- hydroxylated cubic bixbyite Y$_{2}$O$_{3}$(111) (3.1 bridging OH/nm²), Zn atom (in C2H5Zn; bonded to C, and to 2 O of the surface) of the adsorbed product of the step O-H* + ZnEt2 → O-ZnEt* + C2H6, coverage 0.52 × 10¹⁴ cm⁻²: HSE06 ΔSCF on r2SCAN+rVV10 geometries (remark: its lab check passed, but had no case like this; its calibration, in a metal, may not carry over; the product may have lower forms) core-level Zn 2p3/2 binding energy (from the vacuum level of the adsorbate-free surface, calibrated to one measured line) 1025.98 eV
- reaction Al(acac)I2* → AlI2* + acac* on Al/Cu-terminated θ-CuAl2(101), acac: acetylacetonate: harmonic transition-state theory on r2SCAN+rVV10//rev-vdW-DF2 (remark: the same calculation in rev-vdW-DF2 missed its lab check on barriers; the path may rise further; only an estimate, as no saddle converged) log10 of the forward rate constant in s⁻¹ (200 °C) 13.0, log10 of the forward rate constant in s⁻¹ (300 °C) 13.1, log10 of the forward rate constant in s⁻¹ (400 °C) 13.1, log10 of the reaction probability per collision from the gas (300 °C) 0.0